DFT results

Compound  System  Theory  Result
SiF3-CH2SiH3 in an aqueous medium  starting structure, before any attack on the bond at the dash  ωB97M-V/SMD//B3LYP-D4  WBI(Si–C_leaving) 0.83; IAO partial charge of the central Si 2.04 e; IAO-derived partial atomic charge on the C being displaced -1.17 e; ε_HOMO -11.621 eV; LUMO energy (may be a diffuse state) 0.844 eV
the second intermediate in the aqueous cleavage of the Si-C bond of SiF3-CH3 (a cluster model of a low-k organosilicate) by OH⁻  4 further explicit waters, etchant at 1 mol/L, associative path; at this point: adduct  ωB97M-V/SMD//B3LYP-D4  WBI(Si–C_leaving) 0.72; IAO partial charge of the central Si 1.86 e; IAO-derived partial atomic charge on the C being displaced -0.92 e
the second transition state in the aqueous cleavage of the Si-C bond of Si(CH2SiH3)2F-CH2SiH3 (a cluster model of SiC or SiCO) by water  3 further explicit waters, in pure water, associative path; at this point: H transfer  ωB97M-V/SMD//B3LYP-D4  WBI(Si–C_leaving) 0.69; IAO partial charge of the central Si 1.57 e; IAO-derived partial atomic charge on the C being displaced -1.10 e
intermediate in the aqueous oxidation of the Si-C bond of Si(OH)3-CH3 (a cluster model of a low-k organosilicate) by HO2⁻  3 further explicit waters, etchant at 1 mol/L, multistep oxidation; at this point: adduct  ωB97M-V/SMD//B3LYP-D4  WBI(Si–C_leaving) 0.74; IAO partial charge of the central Si 1.77 e; IAO-derived partial atomic charge on the C being displaced -0.92 e